First-principles data

Calculations on a (100)-oriented surface of Cd2HgS2Te (I-4m2, no. 119) (slab thickness = 10.8 Å) with r²SCAN+D4 yield an ionisation energy of 5.53 eV.

With HSE06 hybrid DFT, we obtain for a (100)-oriented surface of PbBrI (Pnma, no. 62) (slab thickness = 8.7 Å) an ionisation energy of 6.40 eV.